surface reaction SiClI(a) → SiI(a) + Cl(a) on the Si termination of hexagonal MoSi2(10-11)
functional: rev-vdW-DF2
remark: not checked against measurements; the surface itself rearranges
reaction energy with each species adsorbed separately: -0.42 eV

the reaction SiO* → O* + Si* on Ru(0001) precovered with 15.7 Si per nm², 1.02 nm² cell
functional: optB88-vdW//rev-vdW-DF2
remark: not checked against measurements; the layer is metastable
reaction energy with each species adsorbed separately: 0.27 eV

clean Mo(110), reaction MoCl5 → MoCl4* + Cl* at a full inhibitor layer of benzenethiol (bound by PhSH → C6H5* + S* + ½ H2; 2.0 per nm²), in-plane cell area 1.54 nm²
functional: rev-vdW-DF2//r²SCAN+rVV10
remark: not checked against measurements; other bonds change too; the inhibitors move aside, over an unknown barrier
adsorbed-product state energy with respect to the isolated reactants: -3.76 eV

FSG (SiOF) with 7 at.% F (modeled as Si36F8O68), reaction Si-F + H2 → Si-H + HF of one molecule with one Si-F bond, for a single 1.58 Å bond judged typical, the attacked silicon binding fluorine at 1.58 Å and three oxygen atoms at 1.60, 1.61 and 1.61 Å, the leaving fluorine binding 1 Si
functional: r²SCAN on r²SCAN+rVV10 geometries
remark: the same calculation in r2SCAN+rVV10 missed its lab check on reaction energies; the glass is a bond-switching model
ΔEr (free gas + empty glass → reacted glass + free gaseous byproduct, < 0 if favorable): 1.45 eV

reaction CCHCHCHC* → CHCHCHC* + C* on Ni/Si-terminated NiSi(010) (axes b < a < c)
functional: r²SCAN+rVV10//rev-vdW-DF2
remark: not checked against measurements; the surface itself rearranges
reaction energy with each species adsorbed separately: -0.48 eV

SiOCH model surface of methylated a-SiO2 (2.8 Si-CH3/nm², 1.4 OH/nm²), reaction RuCpEt(CO)2 → Ru(C5H5)Et(CO)* + CO (RuCpEt(CO)2 = dicarbonyl(cyclopentadienyl)(ethyl)ruthenium) at a full inhibitor layer of bis(dimethylamino)dimethylsilane (bound by SiMe2(NMe2)2 + H* → SiC4H12N* + C2H7N; 0.7 per nm²), in-plane cell area 1.45 nm²
functional: ωB97M-V//r²SCAN+rVV10
remark: not checked against measurements; one patch of a glass that a learned potential made; the slab may have a lower form
adsorbed-product state energy with respect to the isolated reactants: 1.36 eV
overall energy change of reaction from isolated reactants to isolated products: 1.37 eV

the reaction N2H4* → NH2NH* + H* on W(110)
functional: RPBE//rev-vdW-DF2
remark: not checked against measurements
reaction energy with each species adsorbed separately: -1.22 eV

Al(iPr-amd)(C2H5)2* → Al(C2H5)2* + iPr-amd* on Al/Co-terminated CoAl(110), iPr-amd: N,N'-diisopropylacetamidinate
functional: RPBE//rev-vdW-DF2
remark: this method puts whole depositions too far uphill
reaction energy with each species adsorbed separately: -0.44 eV

the reaction Ru(cyclo[C(CHCH3)CHCHCHCH])* → Ru* + cyclo[C(CHCH3)CHCHCHCH]* on Al-terminated RuAl(100)
functional: r²SCAN+rVV10//rev-vdW-DF2
remark: this method puts whole depositions too far uphill
reaction energy with each species adsorbed separately: 0.78 eV

dissociation of adsorbed CN into C* and N* on Cu(111)
functional: optB88-vdW//rev-vdW-DF2
remark: not checked against measurements
reaction energy with each species adsorbed separately: 3.40 eV

reaction RhO(Cp)* → RhO* + (Cp)* on Rh(111)
functional: r²SCAN+rVV10//rev-vdW-DF2
remark: this method puts whole depositions too far uphill; the slab's lower magnetic state isn't used
reaction energy with each species adsorbed separately: 0.02 eV

otherwise hydrogen-terminated 4H-SiC(0001) surface with steps one bilayer high, reaction SiH2Cl* + H* → SiH2* + HCl(g) (elimination from an adsorbed fragment; the group's Cl leaves with the other site's H, and its Si atom bonds to that site) at an atom of a step's edge and a top atom bonded to it (C-SiH2Cl and Si-H), in-plane supercell area 2.62 nm²
functional: HSE06-D3(BJ)//r²SCAN+rVV10
remark: not checked against measurements; the initial surface has a lower form
energy of reaction to the separated products: 2.65 eV
reaction energy ΔE before by-product desorption, products adsorbed: 2.37 eV

decomposition of chemisorbed or physisorbed SiH3N(CH3)2 to surface-bound SiH2N(CH3)2 and H on Co/Si-terminated CoSi(100)
functional: r²SCAN+rVV10//rev-vdW-DF2
remark: not checked against measurements; the slab's lower magnetic state isn't used
reaction energy with each species adsorbed separately: -0.38 eV

2×1-reconstructed Si(001), otherwise H-terminated, reaction Cl* + H* → HCl(g) (recombinative desorption) with one atom from each of two neighbouring top atoms that aren't dimerised (SiH-Cl and GeH-H), in-plane supercell area 2.36 nm²
functional: ωB97M-V//r²SCAN+rVV10 with a CCSD(T) cluster correction
remark: not checked against measurements
energy of reaction to the separated products: 0.78 eV
reaction energy ΔE before by-product desorption, products adsorbed: 0.63 eV
desorption energy of the gaseous product: 0.15 eV

reaction H2* → 2 H* on Ir(111) precovered with 1.2 (MeCp) per nm², slab cell with a surface area of 1.61 nm²
functional: r²SCAN+rVV10//rev-vdW-DF2
remark: not checked against measurements
reaction energy with each species adsorbed separately: -0.98 eV

amorphous Si2N2O with 1.7 NH2, 3.4 OH and 3.4 NH per nm², reaction O-H* + HfCp(NMe2)3 → O-Hf(NMe2)3* + CpH (HfCp(NMe2)3 = (cyclopentadienyl)tris(dimethylamido)hafnium), 1.18 nm² cell
functional: optB88-vdW//r²SCAN+rVV10
remark: not checked against measurements; its edge-sharing tetrahedra may be unusually reactive; one patch of a glass that a learned potential made; the slab has a lower form
overall energy change of reaction from isolated reactants to isolated products: -0.95 eV

the reaction CH2C(O)CHC(CH)O* → CH2C(O)CHC(C)O* + H* on Co(0001)
functional: r²SCAN+rVV10//rev-vdW-DF2
remark: not checked against measurements; its magnetic state may differ from rev-vdW-DF2's
reaction energy with each species adsorbed separately: 0.25 eV

the reaction SiO* → O* + Si* on Si-terminated PtSi(011) (axes b < a < c)
functional: r²SCAN+rVV10//rev-vdW-DF2
remark: not checked against measurements; the surface itself rearranges
reaction energy with each species adsorbed separately: 0.76 eV

hydrogen loss from adsorbed CHNH (CHNH* → CNH* + H*) on the Si/Ti-terminated C54-TiSi2(131) slab with bulk axes a < b < c
functional: RPBE//rev-vdW-DF2
remark: not checked against measurements
reaction energy with each species adsorbed separately: 0.58 eV

reaction Ti(N(CH3)2)4* → Ti(N(CH3)2)3* + N(CH3)2* on Al-terminated γ-TiAl(110)
functional: RPBE//rev-vdW-DF2
remark: this method puts whole depositions too far uphill
reaction energy with each species adsorbed separately: -1.14 eV

step in which adsorbed TaI5 and adsorbed AlI3 react to give adsorbed AlI4 and adsorbed TaI4 on Al-terminated Al3Ta(110)
functional: r²SCAN+rVV10//rev-vdW-DF2
remark: this method puts whole depositions too far uphill; a bond is so stretched that an adsorbate may be little more than its pieces
reaction energy with each species adsorbed separately: -0.39 eV

C2H6* → 2 CH3* on Si/Ti-terminated Ti5Si3(0001)
functional: rev-vdW-DF2
remark: not checked against measurements; the program warned about an electronic state
reaction energy with each species adsorbed separately: -1.85 eV